## Ba2Pd3CuGa4 (P-4m2)
r²SCAN results
interband imaginary permittivity ε″ at 3 eV: 5.6
interband imaginary permittivity ε″ at 5 eV: 4.9

## FeV3O8 (C2)
r2SCAN+U results
effective density of states in the valence band at 300 K: 1.9e+19 cm⁻³
ΔE to next VB (same spin): 0.32 eV
energy distance to the opposite-spin VBM: 2.63 eV

## TeO3 (Pna21)
r²SCAN results
average electron effective mass: 0.41 m₀

## Co2NiIr (I-4m2)
r²SCAN results
volume: 11.8 Å³/atom

## Na3LaSc2Te6 (C2/m)
r2SCAN+rVV10 results
NN Sc–Te separation: 2.96 Å
NN Na–Te separation: 3.09 Å
NN La–Te separation: 3.18 Å

## In11Sn (P6/mmm)
r²SCAN results
volume-normalised absorption cross-section of a small spherical particle in water over 400–700 nm: 3.2 μm²/μm³
volume-normalised absorption cross-section of a small spherical particle in water over 700–1350 nm: 0.92 μm²/μm³

## Ca2YAgTe4 (P2/m)
r2SCAN+rVV10 results
mean Bader basin volume V_Bader of Ag: 21.4 Å3
mean Bader basin volume V_Bader of Ca: 14.7 Å3
mean Bader basin volume V_Bader of Y: 16.5 Å3
mean Bader basin volume V_Bader of Te: 43.9 Å3

## RbIn2AcBr6 (R3)
r2SCAN+rVV10 results
m* of holes parallel to the (001) plane: 2.3 m₀

## Zr3Ir2PdAl3 (P-62m)
r²SCAN results
mean Bader basin volume V_Bader of Zr: 13.6 Å3
mean Bader basin volume V_Bader of Ir: 29.3 Å3
mean Bader basin volume V_Bader of Pd: 28.8 Å3
mean Bader basin volume V_Bader of Al: 9.4 Å3

## Ce3AgS6 (Cmc21)
r²SCAN results
volume: 24.0 Å³/atom

## CoTiF6 (R-3)
r2SCAN+U results
theoretical hydrostatic deformation potential of the lowest direct gap (dE/d ln V): 0.54 eV
logarithmic volume derivative of the magnetic moment: 0.00
bulk modulus B: 15.6 GPa

## SrIrGe2 (Cmcm)
r²SCAN results
Ge quadrupolar coupling magnitude: 35.1 MHz
highest pure quadrupole resonance frequency of germanium: 5.72 MHz

## C12H14Cl2 (P21/c)
r2SCAN+rVV10 results
C11: 19.4 GPa
C12: 3.7 GPa
C13: 8.0 GPa
C22: 27.6 GPa
C23: 13.4 GPa
C33: 21.2 GPa

## Ba7In(BO3)6 (R-3)
r²SCAN results
V_zz(In): 3.53 ×10²¹ V/m²
In-site field-gradient asymmetry parameter: 0.00
In quadrupolar coupling magnitude: 66.0 MHz
highest pure quadrupole resonance frequency of indium: 11.0 MHz
V_zz(B): 2.61 ×10²¹ V/m²
B-site field-gradient asymmetry parameter: 0.18

## Ta3B2P (P63/mmc)
r²SCAN results
interband imaginary permittivity ε″ at 0.5 eV: 53
interband imaginary permittivity ε″ at 0.75 eV: 44
interband imaginary permittivity ε″ at 1 eV: 37
interband imaginary permittivity ε″ at 1.25 eV: 30
interband imaginary permittivity ε″ at 1.5 eV: 25
interband imaginary permittivity ε″ at 2 eV: 19

## Cs2CrPu2Se6 (C2/m)
r2SCAN+rVV10 results
Cr 3d PDOS at E_F (states/eV/Cr atom): 0.088
Pu 6d PDOS at E_F (states/eV/Pu atom): 0.071
Pu 5f PDOS at E_F (states/eV/Pu atom): 3.03
Se 4p PDOS at E_F (states/eV/Se atom): 0.074